Simulation summary

formula & symmetry & method & result \\
\hline
LaIrGe$_3$ & I4mm, no. 107 & r2SCAN meta-GGA & avg. Bader charge (La) 1.60 e; avg. Bader charge (Ir) -1.25 e; avg. Bader charge (Ge) -0.12 e \\
Ti$_2$CuSi$_4$ & Cmcm, no. 63 & r2SCAN meta-GGA & L* 77; a* 0.00; CIELAB yellow-blue coordinate b* 2; CIELAB chroma 2 \\
TiRhPtCu & Pmmm, no. 47 & r2SCAN meta-GGA & titanium electric field gradient (V$_{zz}$) -1.19 ×10²¹ V/m²; η$_Q$(Ti) 0.35; size of the Ti NMR quadrupolar coupling C$_Q$ 7.13 MHz; highest-frequency Ti NQR line 1.51 MHz; rhodium electric field gradient (V$_{zz}$) -8.50 ×10²¹ V/m²; η$_Q$(Rh) 0.60 \\
TiNi2Pd & P4/mmm & r2SCAN meta-GGA & titanium electric field gradient (V$_{zz}$) 0.02 ×10²¹ V/m²; nickel electric field gradient (V$_{zz}$) -3.66 ×10²¹ V/m²; η$_Q$(Ni) 0.63; size of the Ni NMR quadrupolar coupling C$_Q$ 14.3 MHz; highest-frequency Ni NQR line 7.62 MHz; palladium electric field gradient (V$_{zz}$) -7.05 ×10²¹ V/m² \\
C$_{14}$H$_{18}$N$_4$O$_2$S$_2$Si & C2, no. 5 & r2SCAN+rVV10 shifted to the HSE06 gap & optical absorption edge at 1 μm⁻¹ (direct transitions only) 3.57 eV; calculated absorption onset relative to the band gap 0.07 eV; optical absorption edge at 10 μm⁻¹ (direct transitions only) 3.93 eV; α$_{dir}$(589 nm) 0.00 per μm; theoretical maximum power conversion efficiency of a 0.5 μm thick solar cell from direct absorption 1.0 % \\
Sc$_2$ZrAg & P4/mmm, no. 123 & r2SCAN meta-GGA & number of 3d electrons per scandium atom in filled states 1.8; Sc 3d-band center vs. E$_F$ (occupied states) -1.12 eV; number of 4d electrons per zirconium atom in filled states 3.3; Zr 4d-band center vs. E$_F$ (occupied states) -1.02 eV; number of 4d electrons per silver atom in filled states 9.8; Ag 4d-band center vs. E$_F$ (occupied states) -5.22 eV \\
CaScPd$_2$Ga$_2$ & P$\bar{3}$m1, no. 164 & r2SCAN meta-GGA & formation energy from the elements -0.82 eV per atom \\
Li2S·5H2O & Cmcm & r2SCAN+rVV10 & avg. Bader charge (Li) 0.91 e; avg. Bader charge (O) -1.27 e; avg. Bader charge (H) 0.58 e; avg. Bader charge (S) -1.29 e \\
C$_{14}$H$_{12}$ClCuN$_2$O$_4$ & C2/c, no. 15 & r2SCAN+rVV10 & number of 2p electrons per carbon atom in filled states 2.4; occupied C 2p band center relative to the valence band maximum -6.38 eV; number of 2p electrons per oxygen atom in filled states 4.3; occupied O 2p band center relative to the valence band maximum -5.50 eV; number of 3p electrons per chlorine atom in filled states 5.7; occupied Cl 3p band center relative to the valence band maximum -2.33 eV \\
Sr$_2$Au$_2$In & P4/mbm, no. 127 & r2SCAN meta-GGA & bulk resistivity times mean free path along the axis where the product is largest 18.1 ×10⁻¹⁶ Ω m² \\
Ag$_2$HgO$_2$ & P4$_3$2$_1$2, no. 96 & r2SCAN meta-GGA & G-modulus 14.1 GPa; elastic modulus (E) 38.9 GPa; negative ratio of transverse to axial strain 0.38; D$_{calc}$ 9.19 g/cm³; B 49.3 GPa; universal anisotropy index A^U 0.68 \\
Ta3AlB4 & Pmmm & r2SCAN meta-GGA & minimum B–B interatomic distance 1.81 Å; Ta–B nearest-neighbor distance 2.36 Å; Al–B nearest-neighbor distance 2.40 Å \\